Computed values

a-InGaZnO4 (cooling rate 3 K/ps), Zn atom (bonded to 3 O and 1 H; to 4 O without the defect; 1.70 Å from the defect) at an O vacancy holding two H (charge +2; as one H on metal and a hydroxyl; the missing O was bonded to 1 In, 1 Ga and 2 Zn; nearest metals Ga at 1.9 Å, Zn at 2.1 Å, Zn at 2.5 Å, In at 2.6 Å and Ga at 3.5 Å) by HSE06 on r2SCAN geometries (remark: such values missed their lab check; a learned potential made the glass; includes a lasting rearrangement of the glass) → QCC C_Q for Zn-67 14.2 MHz